First-principles data

Formula, Symmetry, Case, Functional, Remark, N↑ − N↓ summed over all H atoms [electrons], N↑ − N↓ summed over all Hf atoms [electrons], N↑ − N↓ summed over all N atoms [electrons], N↑ − N↓ summed over all O atoms [electrons]
o-hafnium dioxide, Pca21, "complex formed by N replacing O and the H interstitial, charge -1, spin 1/2, on the O site with 3 Hf at a mean 2.10 Å, about C1 symmetry", r²SCAN on HSE06 geometries, this charge is never the stable one; the electron may be partly the host's own, 0.01, 0.64, 0.00, 0.35